Calculated properties

| Crystal | Symmetry | System | Theory | Ionisation energy by G0W0 [eV] | Electron affinity by G0W0 at the most stable face [eV] |
|---|---|---|---|---|---|
| ZnAlPSe | R3m | (01-18)-oriented surface | band alignment in G0W0 (on r2SCAN's bands) | 6.82 | 3.53 |